Simulation summary

Crystal & Space group & System & Method & Result \\
\hline
rhombohedral InSe & - & In 3d core level, reference: indium, in space group 139 & r2SCAN meta-GGA & binding energy with respect to the top of the valence band 444.43 eV; ΔBE 0.53 eV; core-level shift in the initial-state approximation -0.23 eV; screening correction to the initial-state core-level shift 0.76 eV \\
NiWO4 & P2/c & O 1s core level, reference: IrO2, in space group 136 & r2SCAN meta-GGA & binding energy with respect to the top of the valence band 528.83 eV; ΔBE -1.17 eV; core-level shift in the initial-state approximation -2.32 eV; screening correction to the initial-state core-level shift 1.15 eV \\
keatite (SiO2) & P43212 & O 1s core level & HSE06 hybrid DFT & binding energy with respect to the top of the valence band 527.93 eV \\
nordenskiöldine (CaSnB$_2$O$_6$) & - & B 1s core level & HSE06 hybrid DFT & binding energy with respect to the top of the valence band 188.04 eV \\
Ba2InNbO6 & Fm-3m & Ba 3d5/2 core level & HSE06 hybrid DFT & binding energy with respect to the top of the valence band 773.09 eV \\
ZnMg$_2$O$_3$ & P-3m1, #164 & Zn 2p3/2 core level & HSE06 hybrid DFT & binding energy with respect to the top of the valence band 1016.43 eV \\
BiGaTeCl4 & I-4 & Ga 2p core level, reference: gallium, in space group 64 & r2SCAN meta-GGA & binding energy with respect to the top of the valence band 1116.98 eV; ΔBE 0.58 eV; core-level shift in the initial-state approximation -1.17 eV; screening correction to the initial-state core-level shift 1.75 eV \\
Sr-celsian (Al$_2$SrSi$_2$O$_8$) & C2/c, #15 & Al 2p core level, reference: aluminium, in space group 225 & r2SCAN meta-GGA & binding energy with respect to the top of the valence band 71.63 eV; ΔBE -1.07 eV; core-level shift in the initial-state approximation -3.99 eV; screening correction to the initial-state core-level shift 2.92 eV \\
ZnMg$_5$O$_6$ & C2/m, #12 & O 1s core level & HSE06 hybrid DFT & binding energy with respect to the top of the valence band 526.93 eV \\
kesterite-type SnZnCu$_2$S$_4$ & - & Zn 2p3/2 core level & HSE06 hybrid DFT & binding energy with respect to the top of the valence band 1018.70 eV \\
SnCu$_2$BaS$_4$ & P3$_1$21, #152 & Cu 2p3/2 core level & HSE06 hybrid DFT & binding energy with respect to the top of the valence band 929.48 eV \\
orthorhombic CuSrO$_2$ & - & Sr 3d core level, reference: strontium, in space group 225 & r2SCAN meta-GGA & binding energy with respect to the top of the valence band 132.09 eV; ΔBE -2.11 eV; core-level shift in the initial-state approximation -3.49 eV; screening correction to the initial-state core-level shift 1.39 eV \\
MoO$_3$-II & - & O 1s core level, reference: IrO2, in space group 136 & r2SCAN meta-GGA & binding energy with respect to the top of the valence band 528.31 eV; ΔBE -1.69 eV; core-level shift in the initial-state approximation -2.73 eV; screening correction to the initial-state core-level shift 1.04 eV \\
NiMg$_3$O$_4$ & Pm-3m, #221 & Mg 2p core level, reference: magnesium, in space group 194 & r2SCAN meta-GGA & binding energy with respect to the top of the valence band 48.42 eV; ΔBE -1.08 eV; core-level shift in the initial-state approximation -3.22 eV; screening correction to the initial-state core-level shift 2.14 eV \\
orthorhombic antiperovskite Ca$_3$GeO & Pnma, #62 & Ge 3d5/2 core level & HSE06 hybrid DFT & binding energy with respect to the top of the valence band 27.68 eV \\
Ca3WO6 & P21/c & W 4f core level, reference: tungsten, in space group 229 & r2SCAN meta-GGA & binding energy with respect to the top of the valence band 33.02 eV; ΔBE 1.62 eV; core-level shift in the initial-state approximation 0.03 eV; screening correction to the initial-state core-level shift 1.59 eV \\
wurtzite-stannite CdCu$_2$GeS$_4$ & - & S 2p3/2 core level & HSE06 hybrid DFT & binding energy with respect to the top of the valence band 161.35 eV \\
Zr$_2$La$_2$O$_7$ & Fd-3m, #227 & La 3d5/2 core level & HSE06 hybrid DFT & binding energy with respect to the top of the valence band 826.86 eV \\
orthorhombic Ta$_3$N$_5$ & - & Ta 4f7/2 core level & HSE06 hybrid DFT & binding energy with respect to the top of the valence band 23.16 eV \\
Al$_5$C$_3$N & P6$_3$mc, #186 & N 1s core level & HSE06 hybrid DFT & binding energy with respect to the top of the valence band 396.07 eV \\
sillenite TiBi$_{12}$O$_{20}$ & - & Ti 2p3/2 core level & HSE06 hybrid DFT & binding energy with respect to the top of the valence band 454.24 eV \\
Sb2TeSe2 & R3m & Sb 3d5/2 core level & HSE06 hybrid DFT & binding energy with respect to the top of the valence band 526.09 eV \\
In$_8$As$_7$P & F-43m, #216 & In 3d5/2 core level & HSE06 hybrid DFT & binding energy with respect to the top of the valence band 441.25 eV \\
Cu$_2$SrO$_2$ & I4$_1$/amd, #141 & O 1s core level & HSE06 hybrid DFT & binding energy with respect to the top of the valence band 528.09 eV \\
W$_2$Ta$_2$O$_{11}$ & R-3m, #166 & W 4f core level, reference: tungsten, in space group 229 & r2SCAN meta-GGA & binding energy with respect to the top of the valence band 32.44 eV; ΔBE 1.04 eV; core-level shift in the initial-state approximation -0.90 eV; screening correction to the initial-state core-level shift 1.94 eV \\
Ba2BiCoO6 & I4/mmm & Bi 4f core level, reference: bismuth, in space group 166 & r2SCAN meta-GGA & binding energy with respect to the top of the valence band 157.10 eV; ΔBE 0.10 eV; core-level shift in the initial-state approximation -0.52 eV; screening correction to the initial-state core-level shift 0.62 eV \\
Ba4HfTi3O12 & I4mm & Ba 3d5/2 core level & HSE06 hybrid DFT & binding energy with respect to the top of the valence band 772.70 eV \\
V$_4$SrO$_9$ & P4/n, #85 & O 1s core level & r2SCAN+U & binding energy with respect to the top of the valence band 529.71 eV \\
hexagonal NiSrO$_3$ & P6$_3$/mmc, #194 & Sr 3d5/2 core level & r2SCAN+U & binding energy with respect to the top of the valence band 131.95 eV \\
W3MoS8 & P-6m2 & S 2p core level, reference: 2H-TaS2, in space group 194 & r2SCAN meta-GGA & binding energy with respect to the top of the valence band 162.05 eV; ΔBE 1.24 eV; core-level shift in the initial-state approximation 0.91 eV; screening correction to the initial-state core-level shift 0.33 eV \\
BiScO3 & C2/c & O 1s core level, reference: IrO2, in space group 136 & r2SCAN meta-GGA & binding energy with respect to the top of the valence band 527.71 eV; ΔBE -2.29 eV; core-level shift in the initial-state approximation -3.38 eV; screening correction to the initial-state core-level shift 1.09 eV \\
CdAg$_2$SiS$_4$ & Pmn2$_1$, #31 & Si 2p core level, reference: silicon, in space group 227 & r2SCAN meta-GGA & binding energy with respect to the top of the valence band 100.76 eV; ΔBE 1.97 eV; core-level shift in the initial-state approximation 1.41 eV; screening correction to the initial-state core-level shift 0.56 eV \\